## InY₃O₆ (R3̄)
HSE06 results
remark: with a line 98% as strong at 328 cm⁻¹
HSE06 main Raman peak position in the region above 50 cm⁻¹: 436 1/cm

## Mg₂GeSiN₄ (Pc)
HSE06 results
HSE06 main Raman peak position in the region above 50 cm⁻¹: 617 1/cm
HSE06-calculated scattering efficiency S of the strongest Raman band above 50 cm⁻¹: 46.3 10⁻⁹ per cm and steradian
total Raman scattering efficiency above 50 cm⁻¹ (HSE06, LO modes excluded): 171.7 10⁻⁹ per cm and steradian
fraction of the total integrated Raman intensity in the strongest peak (HSE06): 27 %
HSE06 maximum zone-center phonon frequency without the non-analytical term correction: 907 1/cm